We ran PBEsol on the band of the antisymmetric C-H stretch of CH3 bonded to Si (mixed with the antisymmetric C-H stretch of CH3 bonded to N; 4 modes per cell) at the reacting site after the step SiMe2(NMe2)2 → SiMe2(NMe2)* + NMe2* on pristine α-Al2O3(0001) (in-plane cell area of 1.4 nm²) (remark: not checked against measurements; other bonds also changed, which the equation doesn't show; the product may have lower forms) and found that its IR intensity per cell with the field normal to the surface is 6.7 km/mol.

We ran DD-PBE0 on HSE06 geometries on the complex formed by an aluminum vacancy defect and silicon substituting for aluminum (Vac(Al)–Si(Al)) in Al1 N1 (charge +1, spin 3/2, about C1 symmetry, nucleus: Si with 4 N at 1.70 to 1.79 Å, part of the defect, 5.02 Å from the atom with the most spin) (remark: the ground state is unsure) and found that its atomic spin population (Voronoi partitioning) is -0.001 electrons.

When HCOOH adsorbed on the Ru(10-15) surface precovered with 8.9 × 10^14 O atoms/cm² (in-plane cell area 1.35 nm²) is calculated with rev-vdW-DF2 (remark: this method missed its lab check on clean surfaces; an adsorbed state may be short-lived; the search may have missed a lower arrangement of the layer), the change in adsorption energy relative to the clean surface (positive = weaker binding) is 0.34 eV.

When Cl on O's site in amorphous In-Zn oxide (In:Zn = 2:1) (at an O site originally bonded to In at 2.10 Å, In at 2.18 Å, In at 2.26 Å, In at 2.26 Å) is calculated with HISS (remark: a learned potential made the glass; not checked against measurements; one site in one model), the Fermi level, counted upwards from the conduction band minimum, at which the ion takes two electrons and parts into a neutral O vacancy and a distant ion (charge +1) is 0.43 eV.

We ran HSE06 on O vacancy with added F near the amorphous HfO2/amorphous SiO2 interface (d_int = 5.5 Å (in a-HfO2, from interface #1)) (remark: one site in one model; not checked against measurements) and found that its energy released on binding a free F atom, with the defect in charge state +1 both before and after is 6.79 eV and its binding energy of F relative to a free F atom (positive if bound), Fermi level at the CBM of amorphous HfO2 is 5.59 eV.

When a Zn atom (neighbours O at 1.95, 1.96 and 2.00 Å; H at 1.66 Å; nearest metal Zn at 2.76 Å; 1.66 Å from the defect) at an O vacancy holding one H (charge +1; as H on metal; the missing O was bonded to 1 Ga and 3 Zn; nearest metals Zn at 1.8 Å, Zn at 2.0 Å, Zn at 2.3 Å, Ga at 2.9 Å and Zn at 3.4 Å) in non-crystalline In–Ga–Zn oxide with [In]:[Ga]:[Zn] = 2:1:3 is calculated with LAK ΔSCF on r2SCAN geometries (remark: not checked against measurements; a learned potential made the glass; without the cell's charged background, about 0.2 eV higher per unit of positive charge), the Zn 2p XPS binding energy shift vs. the mean over Zn atoms in the defect-free film is -0.28 eV.

When gas-phase ligand exchange between TaF5 and SiCl(CH3)3 to form TaClF4 and SiF(CH3)3 is calculated with ωB97X-D3(BJ), the reacting Ta-F bond length in reactant 1 is 1.85 Å, the Mayer bond order of the reacting Ta-F bond in the first reactant is 1.07, the Hirshfeld partial charge on the Ta atom of the first reactant is 1.04 e, the r(Si-Cl) for the reacting bond of reactant 2 is 2.08 Å, the BO_Mayer(Si–Cl) of the reacting bond in reactant 2 is 1.09 and the Hirshfeld charge on Si in the second reactant is 0.39 e.

We ran DD-r2SCAN on C on Si's site next to Ge on Si's site in α-quartz SiO2 [P3221] (net spin 0 μB at charge 0 and 1 μB at charge -1) (remark: one charge is never the lowest (negative U); one vibration describes it poorly; from an extrapolated curve; such barriers missed their lab check, and real ones can be far lower) and found that its classical thermal barrier for electron capture from the 1D configuration-coordinate model, starting charge state 0 is 0.13 eV and its nonradiative electron capture barrier in the Marcus approximation, charge state 0 before capture is 0.09 eV.

We ran r2SCAN ΔSCF on r2SCAN+rVV10 geometries on a C atom (bonded to 2 H, N and C; one of 4 alike) of intact adsorbed Hf(NEtMe)4 on a-InGaZnO4 functionalized with OH at 6.9 groups/nm² (at a coverage of 0.43/nm²) (remark: not checked against measurements; one small patch, and a learned potential made the glass; the surface is metastable, as it has a lower form; at best metastable, as a reacted form is lower) and found that its C 1s core-level shift with respect to C bound to 2 H, N and C in gaseous TEMAH is -0.58 eV, its ΔBE_initial(C 1s) vs. C bonded to 2 H, N and C in gaseous Hf(NEtMe)4 is 0.37 eV and its core-hole screening contribution to the C 1s BE shift, referenced to C bonded to 2 H, N and C in gaseous tetrakis(ethylmethylamino)hafnium is -0.95 eV.

When the Σ27 (115)[1-10] symmetric tilt GB in fcc Cu containing Mo (taking the place of copper atoms, 1.0 solute atoms per square nanometre) is calculated with r²SCAN (remark: may depend on the cell's size; the functionals differ on the solute's moment), the magnetic moment of the Mo solute is 1.08 Bohr magnetons.

When an O atom (neighbours Ga at 1.85 Å (which has 4 O), Zn at 1.89 Å (4 O), In at 2.17 Å (6 O)) in non-crystalline In–Ga–Zn oxide with [In]:[Ga]:[Zn] = 3:2:1 (sample 6, generated by quenching, no defect introduced, smeared by 1 eV, energy axis anchored to the peak position measured for ZnO) is calculated with LAK with a full core hole on r2SCAN geometries (remark: such values missed their lab check; a learned potential made the glass), the onset energy of the oxygen K-edge NEXAFS spectrum at the 0.25 Mb level is 531.97 eV, the center of mass of the O K-edge XAS spectrum between 528 and 548 eV is 538.50 eV, the 1st peak energy in O K-XANES (of 2 peaks) is 535.3 eV and the energy of the 2nd of 2 maxima in the oxygen K-edge X-ray absorption spectrum is 542.1 eV.

We ran harmonic transition-state theory on rev-vdW-DF2 on the reaction NiCp(NO)* → Ni(cyclo[CCHCHCHCH])(NO)* + H* on Ni-terminated δ-Ni2Si(100) (axes b < a < c) precovered with 7.6 H per nm² (in-plane cell area 1.05 nm²) (remark: this method missed its lab check on clean surfaces' barriers; the layer rearranges into a higher form than its reference, and a lower one may exist; the barrier may be too high, as the path starts above the reactants' lowest state; may be too fast, as any rise to the separated fragments isn't counted) and found that its log10 k_f(200 °C) in s⁻¹ is -3.2, its log10 k_f(300 °C) in s⁻¹ is -0.2 and its log10 k_f(400 °C) in s⁻¹ is 1.9.

We ran LAK on r2SCAN geometries on a Ga atom (bonded to 4 O at 1.82 to 2.00 Å) in amorphous In-Ga mixed oxide with a molar In-to-Ga ratio of 2:1 (undefected host, quenched structure no. 6) (remark: such values missed their lab check; a learned potential made the glass) and found that its quadrupole interaction constant C_Q of the ⁷¹Ga nucleus is -32.1 MHz.

When boron substituting for gallium (B(Ga)) in α-Ga2O3 (defect charge +4, B in a relaxed off-site position, scattering by free carriers excluded, 1e20 defects per cm³, mean over crystal directions) is calculated with r2SCAN + T-matrix and Boltzmann transport (remark: this method missed its lab check on dopants that give free carriers; the defect's scattering is probably a little low; rough, as an atom is too loosely held to be harmonic), the LTC at 300 K with a 20 nm boundary MFP is 4.66 W/m·K, the LTC at 300 K with a 100 nm boundary MFP is 6.15 W/m·K and the LTC at 300 K with a 1000 nm boundary MFP is 7.82 W/m·K.

We ran PBEsol on r2SCAN+rVV10 geometries on the Mg–Hf pair replacing two host Ga atoms at the 180° domain wall lying in the (21-30) plane of wurtzite (P6_3mc) GaN (IDB* inversion domain boundary, kinks every 2½ unit cells, wall step by motion of these kinks, defect charge 0, positions (0.333, 0.667, 0) and (-0.667, -0.333, 0) in units of the nonpolar parent's lattice vectors, 1 defect per 87 Å² of wall) (remark: not checked against measurements) and found that its ΔE_barrier for the DW to pass the defect, overall, easier direction is 1.223 eV, its overall energy barrier for the domain wall to pass the defect, harder direction is 1.298 eV and its domain-wall motion barrier without the defect, for the same wall area is 1.095 eV.

We ran PBE0-D3(BJ)/SMD//B3LYP-D4 with no outer waters on the aqueous conversion of [MoO2(C2HO4)(C2H2O4)(C2O4)]⁻ (distorted octahedral, singlet, ligand bound by 4 carboxyl O, protonated at carboxyl O ×3) to [MoO2(C2HO4)3]⁻ (octahedral, singlet, ligand bound by 4 carboxyl O, protonated at carboxyl O ×3) (balanced by liquid water; ligand, in any protonation state: oxalate) (remark: not checked against measurements) and found that its Gibbs energy change under standard-state conditions at 25 °C is 3.7 kJ/mol.

We ran r2SCAN with semicore states on a Ga atom (bonded to 5 O at 1.85 to 2.29 Å) in amorphous Ga-Zn mixed oxide with a molar Ga-to-Zn ratio of 1:5 (undefected host, quenched structure no. 6) (remark: such values missed their lab check; a learned potential made the glass) and found that its quadrupole interaction constant C_Q of the ⁷¹Ga nucleus is -14.2 MHz.

We ran TASK on interstitial hydrogen near the interfaces of a Hf0.5Zr0.5O2/SiO2 bilayer dielectric on Si(001) (interface 1: SiO2/top Si(001) face, depth into amorphous SiO2: 1.3 Å, bonded neighbors: 1 Si (charge +1), 1 Si (charge -1)) (remark: one site in one model; its rebonding leaves an atom further out short of a bond; not converged with the cell's size; the same calculation in HSE06 missed its lab check) and found that its trap energy E_T − E_V for the +1/0 transition, referenced to the Si valence band is 0.24 eV.

When the gas-phase reaction Mg(OMe)2 + H2O → Mg(OH)(OMe) + MeOH is calculated with PBE0-D3(BJ) (remark: not checked against measurements), the ΔS_rxn at 298 K and 1 bar is 32 J/(mol K).

When an O atom (bonded to 4 In at 2.05 to 2.32 Å) in amorphous In-Zn oxide (In:Zn = 5:1) (defect-free, quenched sample 4) is calculated with r2SCAN with semicore states (remark: such values missed their lab check; a learned potential made the glass), the ¹⁷O NMR quadrupolar coupling parameter C_Q is -2.83 MHz.

When gaseous Hf(SH) (name: (sulfanyl)hafnium) is calculated with r2SCAN-D4//ωB97X-D3(BJ) (remark: not checked against measurements; the neutral has a lower form; this method's vertical and adiabatic electronic energies are in an impossible order, so at least one is poor), the adiabatic electron affinity (rearranged anion) is 2.89 eV.

When an O atom (bonded to 3 In and 1 Ga; 2.75 Å from the defect) at interstitial H (charge -1; as a hydroxyl; nearest metals Ga at 2.5 Å, In at 2.7 Å, In at 2.9 Å, In at 2.9 Å and In at 2.9 Å) in non-crystalline In–Ga–Zn oxide with [In]:[Ga]:[Zn] = 10:1:1 is calculated with HSE06 on r2SCAN geometries (remark: such values missed their lab check; a learned potential made the glass; metals trap two of the electrons, and in HSE06 such forms are almost never as stable as charge +1; the sign means little, as η is near 1), the ¹⁷O NMR quadrupolar coupling parameter C_Q is -2.58 MHz.

When the H-decorated Σ3(111)/[1-10] coherent twin GB in fcc-Ir (solute concentration per unit boundary area: 1.3 nm⁻²) is calculated with RPBE (remark: the same calculation in r2SCAN missed its lab check; the solute's site lies off the boundary plane), the minimum segregation energy over all sites, relative to the most stable bulk Ir site (negative if bound) is 0.00 eV.

When a free-standing (001) film of 6 cation layers cut from antipolar orthorhombic (Pbca) ZrO2 (indexed on a 10.1 × 5.3 × 5.1 Å cell, bare, doped with 2 Gd for Zr and 1 O vacancy per 53 Å² cell, dopants in the second cation layer) is calculated with one-shot HSE06 on r2SCAN+rVV10 orbitals and geometries (remark: not checked against measurements; the k-mesh can miss a band edge; 4f levels left out), the ionisation energy at the face closer to the dopants is 8.56 eV, the energy from the valence band maximum to the vacuum level at the far face is 7.46 eV, the electron affinity (EA) at the face closest to the dopants is 3.78 eV, the depth of the conduction band minimum below the vacuum level of the far face is 2.68 eV and the calculated band gap (counting any surface states) is 4.8 eV.

When OH⁻-induced Si-O bond cleavage of the Si(C6H5)(OH)2-OSiH3 cluster (low-k film or silane monolayer model) in aqueous solution (3 additional explicit H₂O, etchant at 1 mol L⁻¹, associative reaction path) is calculated with ωB97M-V/SMD//B3LYP-D4 (remark: this method missed its lab check), the effective activation Gibbs energy at 25 °C (maximum rise above the lowest preceding minimum, reactants included) is 43.1 kJ/mol, the log10 k (Eyring, per bond, k in s⁻¹, 25 °C, 1 M etchant) is 5.2 and the log_10 of the per-bond second-order Eyring rate constant (M⁻¹ s⁻¹) at 25 °C in the dilute limit is 7.4.

When monoclinic (P21/c) HfO2 with Y on 6.25% of the cation sites, Ce on 3.12% of the cation sites and compensating vacancies on 1.56% of the O sites (stress-free, one quasi-random Hf29Y2CeO63 cell) is calculated with r2SCAN+rVV10, the theoretical density is 9.708 g cm⁻³ and the effective infrared-active mode frequency is 335 cm^-1.

When O_i point defect near the interface of a-Al2O3 on a-InGa3Zn2O8 (distance 5.8 Å into a-InGa3Zn2O8 from interface 1, bonding: 1 O (q = +2), 1 Ga + 2 In + 1 Zn (q = -2)) is calculated with HISS (remark: one site in one model; shallow levels aren't counted; the defect moves or rebonds away from this site; its depth differs with its charge), the stable charge state at the VBM of amorphous InGa3Zn2O8 is 2 e and the q(E_F = E_CBM), a-InGa3Zn2O8 is -2 e.

When anti-site disordering in hexagonal Al3 Y1 [P63/mmc] (long-range order parameter S = 0.00, with 1 fully ordered and 0 fully disordered) is calculated with PBEsol (remark: the lattice partly rebuilt itself on relaxing; a cell changed shape, which a film might not allow), the smallest nearest-neighbour separation between yttrium atoms is 3.20 Å, the shortest Y–Al distance is 2.80 Å and the smallest nearest-neighbour separation between aluminum atoms is 2.48 Å.

When the complex formed by tin substituting for gallium and an arsenic antisite on the gallium site (Sn(Ga)–As(Ga)) in As1 Ga1 (charge 0, spin 1/2, about Cs symmetry, nucleus: As with 2 Ga at 2.45 Å and 1 Sn at 2.57 Å, 3.24 Å from the atom with the most spin) is calculated with PBEsol on HSE06 geometries, the arsenic-75 quadrupolar coupling constant C_Q is 86.6 MHz and the atomic spin population (Voronoi partitioning) is 0.030 electrons.

When diffusion of the interstitial H along the coincidence interface of Pnma NiSi(010) with two sheets of graphene (matched at 4:21 surface cells, rotated by 12.6°, graphene strained by 2.4% and 1%) is calculated with rev-vdW-DF2 (remark: the same calculation in r2SCAN missed its lab check; an idealized interface), the defect segregation energy with respect to bulk NiSi (negative = bound) is -1.47 eV.

When the gas-phase ligand exchange Hf(N(CH3)2)4 + Al(CH3)3 → Hf(N(CH3)2)3(CH3) + Al(N(CH3)2)(CH3)2 is calculated with PW6B95-D3(BJ)//ωB97X-D3(BJ) (remark: not checked against measurements), the H(products) − H(reactants) at 298 K is 2.6 kJ/mol.

When P on Sb's site in Al4Sb3As [P-43m] (an ordered alloy) is calculated with DD-RSH-CAM, the only thermodynamically stable charge state is 0.00 e.